Simulation summary

Formula  Symmetry  Functional  Remark  ΔHf [eV per atom]  experiment
La2Ni2Au  Cmmm  HSE06  doubtful: it includes the strain energy of another functional's geometry  -0.52  -
Hf3WPd4Si4  Pm  SevenNet-0 (machine-learned potential)  -  -0.82  -
ordered NbSnTe1.5S1.5Se  Cm  rev-vdW-DF2  -  -0.52  -
In4NPAs2  Pmm2  GAM  -  0.12  -
Co3Ni2Si10  I4/mmm  LDA  doubtful: it includes the strain energy of another functional's geometry  -0.59  -
Al2S3  R-3c  rSCAN  -  -1.23  Al2S3 (P61): formation enthalpy = -172.9 kcal/mol (298 K, combustion microbomb calorimetry)
MoSiC2  P-4m2  MACE-MPA-0 (machine-learned potential)  -  0.23  -
TaAg4  I4/m  optB86b-vdW  -  0.35  -
hexagonal HgO  -  HSE06  doubtful: it includes the strain energy of another functional's geometry  -0.26  formation enthalpy = -89.54 kJ/mol (red hexagonal)
TaPt2Se3Te3  Cm  r²SCAN  -  -0.42  -
ordered Ta0.5Nb1.5O5  Pm  PBEsol  -  -2.72  -
Hf2WCr3  R-3m  r2SCAN+rVV10  -  0.04  -